Computed values

transition-state theory on r2SCAN+rVV10 (no better than guessing on published processes) run on wurtzite CoO(0001) with 5.7 bridging OH per nm² (a model of cobalt's native oxide) versus amorphous SiO2 with 4.1 OH per nm², initial uptake of (cyclopentadienyl)trimethoxohafnium with no inhibitor, precursor at 10 Pa (remark: this method missed its lab check on sticking probabilities; first steps on ideal surfaces, not a film's selectivity; one patch of a glass that a learned potential made; the slab has a lower form; this approach missed its lab check on selectivity) finished: decades of uptake selectivity, oxidised Co over SiO₂, at 150 °C = 0.0, decades of uptake selectivity, oxidised Co over SiO₂, at 250 °C = 0.0, decades of uptake selectivity, oxidised Co over SiO₂, at 350 °C = 0.6